DFT results

We ran r2SCAN meta-GGA on Na2TaNbO6 (R3) (-1% biaxial strain in the (0001) plane) and found that its elastic strain energy is 2.151 meV atom⁻¹ and its half-trace of the in-plane stress tensor (compression negative) is -2.870 GPa. We ran DFT (PBEsol) on ScInN2 (R3m) and found that its electron band mass is 0.20 m₀.